Calculated properties

| compound | functional | Im ε<sub>inter</sub> at ħω = 3 eV | Im ε<sub>inter</sub> at ħω = 5 eV |
|---|---|---|---|
| C14 TiCr<sub>2</sub> | DFT-r2SCAN | 24 | 8.6 |